Computed values

reaction MoH2Cp2* + H* → MoHCp2* + H2* on Mo(110) precovered with 11.4 H per nm², periodic surface cell of 1.75 square nanometres
functional: RPBE//rev-vdW-DF2
remark: an adsorbed state may be short-lived; the barrier may be far too high, as the path may not begin at the reactant's lowest pose
activation energy E_a (reference: reactants adsorbed separately): 2.85 eV

W substituting for Al at the Σ5 (210)[001] symmetric tilt grain boundary in L12 Al3Sc, 2.68 solute atoms per nm²
functional: PBEsol + Landauer transport
remark: the same calculation in r2SCAN missed its lab check on pure metals' clean boundaries; may not be converged
impurity-induced excess boundary resistance (resistance × area): 1.28 fΩ m²
RA: 2.76 fΩ m²
electron reflection coefficient R (mean): 61.5 %
specific Landauer conductance (per unit area): 0.2230 ×10¹⁵ S/m²

alpha-Al2O3 (space group R-3c), Sc on Al's site, neutral, 1e20 defects/cm³
functional: PBEsol (partly with r2SCAN force constants) + T-matrix and Boltzmann transport
remark: the same calculation in r2SCAN missed its lab check
average inverse relaxation time for phonon-defect scattering at 2 THz (force-constant change ΔK only): 0.16 ns⁻¹
average inverse relaxation time for phonon-defect scattering at 3 THz (force-constant change ΔK only): 0.88 ns⁻¹
average inverse relaxation time for phonon-defect scattering at 4 THz (force-constant change ΔK only): 3.2 ns⁻¹
average inverse relaxation time for phonon-defect scattering at 6 THz (force-constant change ΔK only): 38 ns⁻¹
average inverse relaxation time for phonon-defect scattering at 8 THz (force-constant change ΔK only): 75 ns⁻¹
average inverse relaxation time for phonon-defect scattering at 12 THz (force-constant change ΔK only): 66 ns⁻¹

cubic Al1 Ru1 (space group Pm-3m), substitutional Au on the Al site
functional: r2SCAN
remark: not checked against measurements
heat of solution of gold (references: bulk Au and bulk Al): 2.87 eV

a-InGaZnO₄ at a low density of 5.24 g/cm³, Zn atom (neighbours O at 1.91, 1.96, 2.00 and 2.29 Å; nearest metal Zn at 2.97 Å; 1.93 Å from the defect) at an O vacancy (charge +2; the missing O was bonded to 1 Ga and 2 Zn; nearest metals Zn at 1.9 Å, Zn at 2.0 Å, Ga at 2.2 Å, Zn at 3.3 Å and Ga at 3.5 Å)
functional: HSE06 ΔSCF on r2SCAN geometries
remark: not checked against measurements; a learned potential made the glass; without the cell's charged background, about 0.2 eV higher per unit of positive charge
XPS chemical shift ΔE_b of the Zn 2p level relative to its mean in the defect-free film: 0.54 eV

amorphous SiO2 with 4.1 OH per nm², reaction Ru(cymene)(chd) → Ru(cymene)* + chd (with further changes of bonds; Ru(cymene)(chd) = (1,3-cyclohexadiene)(p-cymene)ruthenium), 1.45 nm² cell
functional: HSE06-D3(BJ)//r2SCAN+rVV10
remark: not checked against measurements; one patch of a glass that a learned potential made; other bonds change too; the slab has a lower form
ΔE_r for non-interacting reactants going to non-interacting products: 0.97 eV

Co(acac)3 adsorbed on Si-terminated CoSi2(111), acac: acetylacetonate
functional: r2SCAN+rVV10//rev-vdW-DF2
remark: the same calculation in rev-vdW-DF2 missed its lab check on binding energies
harmonic free energy of adsorption at 10 Pa and 200 °C: 0.38 eV
harmonic free energy of adsorption at 10 Pa and 300 °C: 0.73 eV
harmonic free energy of adsorption at 10 Pa and 400 °C: 1.08 eV

unsupported (111) nanosheet comprising 8 cationic layers of m-HfO₂ (P21/c), H₂O coverage of 4 per 49 Å² on each side
functional: r2SCAN+rVV10
remark: not checked against measurements
⟨q_Bader⟩ of cations in cation layer 1 (surface layer = 1, average of both faces): 2.66 e
⟨q_Bader⟩ of cations in cation layer 2 (surface layer = 1, average of both faces): 2.65 e
⟨q_Bader⟩ of cations in cation layer 3 (surface layer = 1, average of both faces): 2.65 e
⟨q_Bader⟩ of cations in cation layer 4 (surface layer = 1, average of both faces): 2.65 e

an adlayer of acac on Ir(111), 1.03 nm² cell, acac: acetylacetonate
functional: rev-vdW-DF2
eΦ at an adsorbate coverage of 1.0 per nm²: 4.63 eV
average net Bader charge on each adsorbate at 1.0 nm^-2: -0.57 e
eΦ at an adsorbate coverage of 1.9 per nm²: 4.03 eV
average net Bader charge on each adsorbate at 1.9 nm^-2: -0.63 e
eΦ at an adsorbate coverage of 2.9 per nm²: 3.33 eV
average net Bader charge on each adsorbate at 2.9 nm^-2: -0.55 e

gaseous SnMe2(NMe2)⁻, singlet, anion of: (dimethylamido)dimethyltin
functional: ωB97X-D3(BJ)
shortest Sn–C bond length (central atom to ligand): 2.223 Å
longest centre–ligand distance r_max(Sn–C): 2.236 Å
internuclear separation R(Sn–N): 2.147 Å
C–Sn–C angle: 93 deg
smallest angle subtended at tin by its carbon and nitrogen neighbours: 94 deg
largest ∠C–Sn–N: 97 deg

3C-SiC, substitutional Cd on the Si site
functional: HSE06
zero-phonon transition energy for electron capture by the q = 0 defect: 1.21 eV
relaxation energy for electron capture in charge state 0: 0.27 eV
⟨ħω⟩ (e⁻ capture, initial q = 0): 70 meV
lower limit of the Huang-Rhys parameter for electron capture at q = 0: 3.8
classical barrier for nonradiative electron capture in the 0 charge state: 0.81 eV
luminescence band maximum for radiative capture of an electron by the defect with charge 0: 0.94 eV

c-CCCH₂CH₂CCHCH₂CH/Ru(0001)
functional: optB88-vdW//rev-vdW-DF2
remark: the same calculation in rev-vdW-DF2 missed its lab check
formation energy with CH₄(g) and H₂(g) as reference states: 7.07 eV

gaseous LaCl3(SMe2), name: trichloro(dimethyl sulfide)lanthanum
functional: binary-encounter-Bethe (BEB) theory on Hartree-Fock orbitals with an ωB97M-V threshold
remark: not checked against measurements; Hartree-Fock's electronic state may differ from DFT's
Maxwellian electron-impact ionization rate coefficient at T_e = 2 eV: 4.6e-16 m³/s
Maxwellian electron-impact ionization rate coefficient at T_e = 3 eV: 4.3e-15 m³/s
Maxwellian electron-impact ionization rate coefficient at T_e = 5 eV: 3e-14 m³/s
Maxwellian electron-impact ionization rate coefficient at T_e = 10 eV: 1.6e-13 m³/s

anatase TiO₂ co-doped with 2 In substituting for Ti and 2 interstitial H per 8 formula units, most favorable arrangement found, P1 symmetry, no external stress, a ≤ b in the ideal anatase frame
functional: LDA
remark: the same calculation in r2SCAN+rVV10 missed its lab check
soft-mode frequency along the a axis: 255 cm-1
soft-mode frequency along the b axis: 122 cm-1
soft TO mode frequency for E ∥ c: 318 cm-1
relative weight of the soft mode in the phonon part of the permittivity (E ∥ a): 0.24
proportion of the ionic dielectric response along b arising from the soft phonon: 0.18
relative weight of the soft mode in the phonon part of the permittivity (E ∥ c): 0.11

ZrO₂ in the polar orthorhombic Pca2_1 structure with Y replacing 6.25% of the cations and O vacancies on 1.56% (compensating) and 3.12% (uncompensated) of the O sites, fully relaxed, one Zr₃₀Y₂O₆₁ SQS, uniform shift-across (SA) switching path through Pbcm, O passing through the cation planes
functional: r2SCAN+rVV10
remark: this method missed its lab check; real films switch at far lower fields
intrinsic E_c from the steepest slope of the path (forward): 13.0 MV/cm
E_c,int from the path's maximum slope, backward direction: 11.7 MV/cm

S_N at the 180° (11-20) domain wall in wurtzite AlN, armchair-type IDB, defect with net charge +1e, defect coverage of one per 107 Å², planar wall displacement
functional: PBEsol on r2SCAN+rVV10 geometries
remark: not checked against measurements; uncorrected for its images' field, which can attract the wall
domain-wall step barrier through the defect, easier direction: 1.830 eV
E_a for the wall step through the defect, harder direction: 1.831 eV
ΔE_barrier for the DW to pass the defect, overall, easier direction: 2.132 eV
overall activation energy for the domain wall to cross the defect, harder direction: 2.132 eV